r2SCAN+rVV10 predicts that CoTiTe2 in Cmce has a mean atoms-in-molecules (AIM) basin volume for Co of 13.1 Å³, a mean atoms-in-molecules (AIM) basin volume for Ti of 10.7 Å³ and a mean atoms-in-molecules (AIM) basin volume for Te of 33.4 Å³.